Simulation summary

| crystal | case | theory | remark | result |
|---|---|---|---|---|
| O-precovered Ru(0001) (0.25 ML, hcp sites, 2×2) | O atom (in C5CrO5; bonded to C; one of 3 alike) of reacted Cr(CO)6 (split into C5CrO5 (on Ru) and CO (on Ru)), coverage = 0.99/nm2 | RPBE ΔSCF on r²SCAN+rVV10 geometries | not checked against measurements; other products may be lower | BE(O 1s) + Φ(adsorbate-free surface) − BE(O 1s, O bonded to C in Cr(CO)₆ gas) -2.36 eV |
| Al2O3 on GaN(0001) | O atom (bonded to 3 Al at 1.75 to 2.05 Å; 2.9 Å from the defect's centre; 5.1 Å into the amorphous Al2O3 from the interface at the Ga face (0001) of GaN) at an O vacancy (charge 0; 3.6 Å into the amorphous Al2O3 from the interface at the Ga face (0001) of GaN) in a stack | PBEsol ΔSCF on HSE06 geometries | atoms' shifts narrowly missed their lab check; one small model of the interface; the glass has partly ordered | O 1s BE shift (reference: mean peak position inside the amorphous Al₂O₃, defect absent) -0.78 eV; ΔE_init(O 1s) relative to the mean binding energy inside defect-free a-Al₂O₃ -0.47 eV; final-state term in ΔE_B(O 1s), taking the interior mean of the defect-free amorphous Al₂O₃ as zero -0.31 eV |
| clean p(2×2)-reconstructed Si₀.₅Ge₀.₅(100) surface with asymmetric dimers | O atom (in ClMoO2; bonded to Mo) of reacted MoO2Cl2 (split into ClMoO2 (on Ge and Si) and Cl (on Si)), coverage = 0.82/nm2 | r²SCAN ΔSCF on r²SCAN+rVV10 geometries | not checked against measurements; one random arrangement of the alloy; other products may be lower; less sure, as electrons probably drifted into a level that the hole pulls down | ΔE_B(O 1s) relative to Mo-bonded O in MoO₂Cl₂ gas -2.64 eV; screening term in ΔE_B(O 1s) relative to Mo-bound O in MoO₂Cl₂(g) -2.81 eV |
| a-HfO₂/a-Al₂O₃ stack | O atom (bonded to 3 Hf at 2.06 to 2.22 Å; 1.7 Å from the defect's centre; 2.6 Å into the amorphous HfO2 from the interface) at an O vacancy (charge +2; 4.1 Å into the amorphous HfO2 from the interface) in a stack | HSE06 ΔSCF | atoms' shifts narrowly missed their lab check; one small model of the interface | O 1s BE shift vs. the same atom without the defect 0.63 eV |
| a-InGaZnO₄ cooled at a rate of 270 × 10¹² K/s | O atom (neighbours Ga at 1.87 Å (which has 4 O), Ga at 2.04 Å (5 O), Zn at 2.24 Å (5 O), In at 2.25 Å (6 O), Zn at 2.48 Å (3 O); 3.72 Å from the defect) at an O vacancy (charge 0; the missing O was bonded to 1 In and 2 Zn; nearest metals Zn at 1.4 Å, In at 1.7 Å, Zn at 1.8 Å, In at 3.2 Å and Zn at 3.5 Å) | HSE06 ΔSCF on r²SCAN geometries | not checked against measurements; a learned potential made the glass; the structure isn't a minimum in HSE06 | O 1s chemical shift in binding energy, referenced to the average of all O sites in the defect-free film 0.41 eV |
| bare hexagonal La₂O₃(0001) surface | surface O atom (bonded to 4 La; 1.1 Å below the adsorbate-free surface's top heavy atom) beside reacted acetic acid (split into C2H3O2 (on La) and H (on O)), coverage = 0.83/nm2 | PBEsol ΔSCF on r²SCAN+rVV10 geometries | its lab check passed, but had no case like this; the substrate's O line converged slowly; other products may be lower; a little less sure, as it converged slowly | O 1s core-level shift with respect to the substrate line -0.20 eV |
| amorphous multicomponent oxide with In, Ga and Zn cations in a mole ratio of 3:1:1 | O atom (neighbours Zn at 1.85 Å (which has 4 O), In at 2.09 Å (5 O), In at 2.19 Å (4 O), Zn at 2.42 Å (4 O); 2.55 Å from the defect) at an O vacancy holding one H (charge +1; as H on metal; the missing O was bonded to 2 In and 1 Zn; nearest metals In at 1.9 Å, In at 2.2 Å, Zn at 3.0 Å, Ga at 3.2 Å and In at 3.7 Å) | HSE06 ΔSCF on r²SCAN geometries | not checked against measurements; a learned potential made the glass; includes a lasting rearrangement of the glass; without the cell's charged background, about 0.2 eV higher per unit of positive charge | O 1s chemical shift in binding energy, referenced to the average of all O sites in the defect-free film 0.25 eV |
| a-GaZnO (Ga:Zn = 1:2) | hydroxyl's O at interstitial H (charge -1; with two electrons trapped on metals) | LAK ΔSCF on r²SCAN geometries | a learned potential made the glass; without the cell's charged background, about 0.2 eV higher per unit of positive charge; some sites may ionize in a larger cell; some sites include a lasting rearrangement of the glass; most sites are probably less stable than at charge +1 | mean O 1s core-level binding-energy shift over 8 sites (relative to the O mean in the defect-free film) 0.91 eV; lowest O 1s core-level shift among 8 sites, relative to the mean O 1s binding energy of the defect-free film 0.09 eV; highest of 8 site-resolved oxygen 1s binding-energy shifts, with the oxygen mean in the defect-free film taken as zero 1.72 eV |
| HfO₂/SiO₂ (both amorphous) between (001)-oriented TiN electrodes with O added at an areal density of 1.7 nm⁻² | O atom (bonded to 3 Hf at 2.05 to 2.25 Å; 2.9 Å from the defect's centre; 4.3 Å into the amorphous HfO2 from the electrode's outer plane) at interstitial O (2.0 Å into the amorphous HfO2 from the electrode's outer plane) in a stack | LAK ΔSCF on r²SCAN geometries | atoms' shifts narrowly missed their lab check; one small model of the interface; includes a wider rearrangement of the stack; atoms move off their sites | O 1s BE shift vs. the same atom without the defect -0.22 eV |
| clean Ta(110) surface | O atom (in C8H10O2Ru; bonded to C, and to 3 Ta of the surface; one of 2 alike) of the adsorbed product of the step Ru(dmbd)(CO)3 → Ru(dmbd)(CO)2* + CO* (dmbd = 2,3-dimethylbutadiene), coverage = 0.81/nm2 | PBEsol ΔSCF on r²SCAN+rVV10 geometries | not checked against measurements; the product may have lower forms | E_B(O 1s) + φ(adsorbate-free surface) − E_B(O 1s of gaseous Ru(dmbd)(CO)₃, site bonded to C) -1.96 eV |
| amorphous multicomponent oxide with In, Ga and Zn cations in a mole ratio of 1:4:1 | O atom (neighbours Ga at 1.86 Å (which has 4 O), Ga at 1.87 Å (4 O), Zn at 2.32 Å (5 O), In at 2.42 Å (4 O); 3.23 Å from the defect) at an O vacancy (charge 0; the missing O was bonded to 1 In and 1 Ga; nearest metals Ga at 1.6 Å, In at 1.7 Å, Ga at 2.8 Å, Zn at 3.0 Å and Ga at 3.7 Å) | r²SCAN ΔSCF | not checked against measurements; a learned potential made the glass | O 1s chemical shift in binding energy, referenced to the average of all O sites in the defect-free film -0.23 eV |
| a-InZnO (In:Zn = 1:3) | O atom (neighbours Zn at 1.97 Å (which has 4 O), Zn at 2.01 Å (4 O), Zn at 2.01 Å (4 O), Zn at 2.07 Å (4 O); 2.76 Å from the defect) at interstitial H (charge -1; as H on metal; nearest metals Zn at 1.6 Å, Zn at 1.9 Å, In at 2.7 Å, Zn at 2.9 Å and Zn at 2.9 Å) | r²SCAN ΔSCF | not checked against measurements; a learned potential made the glass; usually not the lowest form at this charge; includes a lasting rearrangement of the glass; without the cell's charged background, about 0.2 eV higher per unit of positive charge | O 1s chemical shift in binding energy, referenced to the average of all O sites in the defect-free film -0.47 eV |